First-principles data

Compound & Symmetry & Case & Theory & Remark & Result \\
\hline
amorphous Ga$_2$O$_3$ & - & O atom (bonded to 3 Ga; 3.37 Å from the defect) at an O vacancy holding two H (charge 0; as two H on metals; the missing O was bonded to 4 Ga; nearest metals Ga at 1.8 Å, Ga at 2.1 Å, Ga at 2.2 Å, Ga at 2.3 Å and Ga at 3.2 Å) & LAK on r²SCAN geometries & such values missed their lab check; a learned potential made the glass & ¹⁷O NMR quadrupolar coupling parameter C_Q 5.19 MHz \\
low-cristobalite SiO$_2$ (101) facet terminated by single silanols at 4.9/nm² & - & O atom (in C8H21HfN2O; bonded to H and Hf; accepting an H bond from O) of the adsorbed product of the step O-Hf(NEt2)3* + H2O → O-Hf(NEt2)2(OH)* + HNEt2 (earlier: Hf(NEt2)4 binds at O-H and loses NEt2 as HNEt2), coverage 0.61 per nm² & r²SCAN on r²SCAN+rVV10 geometries & the product may have lower forms & Bader atomic charge q(O) in the electronic ground state -1.31 e; Bader charge on core-ionised O, counting the hole's positive charge -0.94 e; Bader electrons gained by the adsorbate upon core-hole creation (overestimates the charge transfer) 0.13 \\
diffusion of the interstitial C in bulk Al3Sc & - & - & PBEsol & the same calculation in r2SCAN missed its lab check & migration barrier E$_m$ 1.91 eV \\
monoclinic HZO & Pc, #7 & oxygen divacancy, polar orthorhombic phase, Hf and Zr in alternate (001) planes, charge -1, spin 1/2, on the O site with 2 Hf and 2 Zr at a mean 2.19 Å and the O site with 2 Hf and 2 Zr at a mean 2.19 Å, about C1 symmetry, nucleus: Hf with 5 O at 2.03 to 2.21 Å, 3.31 Å from the atom with the most spin & DD-PBE0 on HSE06 geometries & hardly checked against measurements for such a metal; this charge is never the stable one; the isotropic part lacks core polarization & A$_{iso}$(¹⁷⁷Hf) 69.7 MHz; axial hyperfine constant b of hafnium-177 with A∥ = a + 2b 5.08 MHz \\
rhombohedral barium titanate & R3m, #160 & interstitial boron atom & r²SCAN & this charge state isn't settled & shortest B–O separation, defect charge +2 1.37 Å \\
gas-phase dissociation MoO2Cl(OEt)⁺ → MoO2Cl + OEt⁺ (rearranged) & - & - & ωB97M-V//ωB97X-D3(BJ) & not checked against measurements; the ion is at best metastable & 0 K dissociation energy -0.09 eV \\
NH$_3$-assisted hydrolysis of the In–As bond in the InAs cluster model In(OH)$_2$(H$_2$O)-AsH$_2$ in aqueous solution & - & 3 further explicit waters, etchant at 1 mol/L, a path on which the metal first binds the new group & PBE0-D3(BJ)/SMD//B3LYP-D4 & this method missed its lab check; includes the metal's uptake of water; the metal may hold too few waters & Gibbs energy of the third intermediate relative to the separated reactants (with the bond whole and no new group other than water on the metal, 25 °C) 45.8 kJ/mol; Gibbs free energy of the product complex relative to the separated reactants at 25 °C 40.0 kJ mol⁻¹ \\
cubic nickel monoaluminide & Pm$\bar{3}$m, #221 & Al_Ni at the (110) APB, with a shift of 1/2[1-11], after sliding sideways from the ideal structure & RPBE on r²SCAN geometries & not checked against measurements & E$_{seg}$ at the site nearest the fault plane, negative for binding -0.505 eV \\
orthorhombic dimolybdenum carbide & Pbcn, #60 & Ni in solid solution, rich limits set by the pure elements or spontaneous vacancies, ignoring other compounds & optB86b-vdW on r²SCAN geometries & not checked against measurements & equilibrium activation energy for diffusion by the interstitial mechanism, relative to its most stable site (Mo-rich limit) 3.44 eV; equilibrium activation energy for diffusion by the interstitial mechanism, relative to its most stable site (C-rich limit) 3.72 eV \\
initially bare Ru(0001), after adsorbing 11.9 N per nm² & - & 0.76 nm² cell & rev-vdW-DF2//r²SCAN+rVV10 & a rebuilt layer, which a real surface needn't reach; r2SCAN+rVV10 missed its lab check on level shifts & surface work function 5.90 eV; change in surface work function compared with the surface before modification 0.67 eV \\
monoclinic hafnium oxide & - & iron substitutional on hafnium, charge -1, 5 unpaired electrons, no free-carrier scattering, 1e20 defects/cm³, averaged over directions & PBEsol (partly with r²SCAN force constants) + T-matrix and Boltzmann transport & the same calculation in r2SCAN missed its lab check on dopants that give free carriers; the defect's scattering is probably a little low; leaves out scattering by the defect's spin or reorientation; the host's anharmonic force constants fit less well than usual & lattice thermal conductivity at 300 K with defect scattering from force-constant changes only 10.6 W/(m·K) \\
cuprite (cuprous oxide) & - & interstitial zinc atom, with the pure elements as reservoirs & r²SCAN with HSE06 band edges & a lower state may be missing; not checked against measurements & E$_{form}$ (E$_F$ at midgap) 1.95 eV; favoured charge state with the Fermi energy at the middle of the band gap 1 e \\
cubic tantalum carbide & Fm$\bar{3}$m, #225 & neutral tantalum vacancy, removed Ta referred to the pure element & r²SCAN+rVV10 on rescaled r²SCAN geometries & not checked against measurements & formation energy E$_f$ 3.6 eV \\
orthorhombic Al$_2$Ti & Cmmm, #65 & interstitial aluminum, Al-Al dumbbell on Al's site, oriented about ⟨100⟩, with the a axis shorter than b & PBEsol + dilute-defect thermodynamics & not checked against measurements & apparent defect formation energy at 300 °C, stoichiometric composition 3.91 eV; E$_f$^eff (300 °C, 0.2 at.% excess Al) 3.54 eV; E$_f$^eff (300 °C, 0.2 at.% excess Ti) 4.28 eV \\
adsorption system of SO$_2$Cl$_2$ on hydroxylated Al$_2$O$_3$(0001) (α phase), 15.3 bridging OH nm^-2 & - & coverage 0.73 per nm², intact & rev-vdW-DF2//r²SCAN+rVV10 & not checked against measurements & adsorption energy, negative when adsorption is favourable -0.42 eV \\
c-indium oxide & - & complex of an indium vacancy and a fluorine substitutional on oxygen, charge -1, spin 1/2, on the In site with 6 O at a mean 2.19 Å, about C1 symmetry, nucleus: In with 6 O at 2.13 to 2.26 Å, 4.76 Å from the atom with the most spin & HSE06 & this charge is never the stable one; the isotropic part lacks core polarization & Fermi contact hyperfine parameter a of ¹¹⁵In -25.1 MHz; ¹¹⁵In dipolar hyperfine coupling T (A∥ = A$_{iso}$ + 2T) 1.48 MHz \\
aluminum nitride & - & magnesium substitutional on aluminum, charge 0, spin 1/2, about C3v symmetry, nucleus: N with 4 Al at 1.89 to 1.90 Å, 2.9 Å from the atom with the most spin, mean of 3 alike & HSE06 & - & nitrogen-14 hyperfine interaction tensor eigenvalue closest to zero -0.43 MHz; ¹⁴N A-tensor eigenvalue of intermediate magnitude -0.47 MHz; A(¹⁴N) principal value (largest in magnitude) 8.79 MHz; core-polarization contribution to the ¹⁴N isotropic hyperfine coupling constant -2.96 MHz \\
TS2 for H$_3$PO$_4$-assisted Si–N hydrolysis of Si(OH)$_3$-NHSiH$_3$ (Si3N4 cluster model) in water & - & 3 further explicit waters, etchant at 1 mol/L, associative path; at this point: H transfer & B3LYP-D4/C-PCM & - & length of the Si–N bond to the leaving group 2.002 Å; modulus of the imaginary frequency ω$_i$ 446 cm^-1 \\
cyclo[CH2CH2CH2CH2CH2CH2] adsorbed on N/Ti-terminated TiN(100) & - & - & detailed balance with unit sticking on optB88-vdW//rev-vdW-DF2 & the same calculation in rev-vdW-DF2 missed its lab check on binding energies & log10 of the desorption rate constant in s⁻¹ at 200 °C 9.1; log10 of the desorption rate constant in s⁻¹ at 300 °C 10.1; log10 of the desorption rate constant in s⁻¹ at 400 °C 10.7 \\
hexagonal YGa$_2$ & P6/mmm, #191 & r2SCAN structure & PBEsol & the lattice has imaginary phonons at 295 K in one or more functionals & areal ballistic conductance for transport normal to the (0001) plane 0.432 ×10¹⁵ S/m²; areal ballistic conductance for transport normal to the (10$\bar{1}$0) plane 0.522 ×10¹⁵ S/m²; areal ballistic conductance for transport normal to the (11$\bar{2}$0) plane 0.523 ×10¹⁵ S/m²; areal ballistic conductance for transport normal to the (10$\bar{1}$1) plane 0.509 ×10¹⁵ S/m² \\
In-substituted wurtzite GaN (8.33% cation-site substitution) & - & (0001) film at +2% biaxial strain, one quasi-random Ga44In4N48 cell & LDA & the same calculation in r2SCAN+rVV10 missed its lab check & high-frequency dielectric constant perpendicular to the c axis 6.05; ε$_∞$,∥ 6.07 \\
amorphous In-Ga-Zn oxide (In:Ga:Zn = 4:2:3) & - & H atom (neighbours Ga at 1.72 Å (which has 3 O), In at 2.09 Å (4 O), In at 2.18 Å (5 O); nearest O at 2.45 and 2.48 Å; H at 2.08 Å) at an O vacancy holding two H (charge 0; as two H on metals; the missing O was bonded to 2 In and 2 Ga; nearest metals Ga at 1.7 Å, Ga at 2.2 Å, In at 2.4 Å, In at 2.4 Å and Zn at 3.6 Å) & r²SCAN & such values missed their lab check, which had only other elements; a learned potential made the glass & electric quadrupole coupling constant C_Q of the ²H nucleus 0.051 MHz; η (EFG) 0.45 \\
tetragonal (P4mm) BaTiO$_3$(001) sandwiched between RuO$_2$-terminated SrRuO$_3$(001) electrodes under short-circuit conditions & - & 17 cation planes thick, ending in BaO, at -2% biaxial strain, cubic perovskite SrRuO3 strained to fit the film, abrupt single-domain model & RPBE on r²SCAN+rVV10 geometries & the same calculation in r2SCAN+rVV10 missed its lab check; sensitive to spin; carriers spilled into the film in r2SCAN+rVV10, so barriers and fields reflect a pinned band edge, not the interface; includes any change in the interface's bonding & electron barrier change ΔΦ$_n$ upon polarization switching (away from the electrode minus toward it) 1.21 eV \\
dissociative electron ionisation of an isolated ZnI molecule (products: Zn, I⁺, 2 e⁻) & - & - & B2GP-PLYP-D3(BJ)//ωB97X-D3(BJ) & not checked against measurements & thermochemical reaction threshold ΔE(0 K) 11.35 eV \\
a-MoO$_3$ with 4.1 OH/nm² (Mo native oxide model) & - & MoCl5 adsorbed on a full inhibitor layer of 3-hexyne (bound by hexyne + H* → C6H11*; 2.7 per nm²), less one molecule per cell,, 1.46 nm² cell & optB88-vdW//r²SCAN+rVV10 & not checked against measurements; one patch of a glass that a learned potential made & molecular adsorption energy (negative if bound) -1.05 eV \\
CsCl-type RuAl bicrystal with Mn-for-Al substitution at its Σ5 (310)[001] symmetric tilt boundary & - & 3.55 solute atoms per nm² & LDA & - & manganese solute magnetic moment 2.95 μB \\
Ca and Si co-doped wurtzite Al$_{0.67}$Sc$_{0.33}$N (8.33% and 8.33% of cation sites, respectively) & - & stress-free, one quasi-random Al24Sc16Si4Ca4N48 cell & PBEsol & - & open-circuit LA velocity along c, v$_L$^D 8.08 km/s \\
amorphous indium zinc oxide (In:Zn = 5:1 in atomic ratio) with interstitial chlorine & - & at a site where it rests at charge -1 as a chloride ion, with Cl bonded to In at 2.56 Å, In at 2.76 Å, In at 2.94 Å, Fermi level at the conduction band minimum, against ½Cl2 & HSE06 & a learned potential made the glass; not checked against measurements; one site in one model & E$_{form}$, charge state -1 -0.49 eV \\
aqueous-phase reaction of HF with SiH$_2$(OH)-Si(SiH$_3$)$_3$ (Si cluster model) that breaks the Si-Si bond & - & 3 further explicit waters, etchant at 1 mol/L, associative path & r²SCAN-D4/SMD//B3LYP-D4 & this method missed its lab check; the change with temperature is unreliable & per-bond log10 TST rate (rate in s⁻¹) for 1 M etchant at T = 80 °C 4.0 \\
monoclinic IGZO & P2/m, #10 & rhodium substitutional on gallium, with its cations ordered, net spin 0 μB at charge +2 and 1 μB at charge +1 & HISS & from an extrapolated curve; such barriers missed their lab check, and real ones can be far lower & ΔE$_b$ for electron capture, q = +2 (classical, from potential energy curves along the configuration coordinate) 0.55 eV \\
gas-phase reaction [Ti(nPr)4]2 → 2 Ti(nPr)4 & - & - & r²SCAN-D4//PBE0-D3(BJ) & not checked against measurements; the dimer is a loose pair & 298 K dissociation enthalpy 29.6 kJ mol⁻¹ \\
gallium nitride & - & tantalum substitutional on gallium, charge +2, no free-carrier scattering, 1e20 defects/cm³, averaged over directions & r²SCAN + T-matrix and Boltzmann transport & this method missed its lab check on dopants that give free carriers & lattice thermal conductivity at 300 K with defect scattering from the mass difference only 116 W/(m·K) \\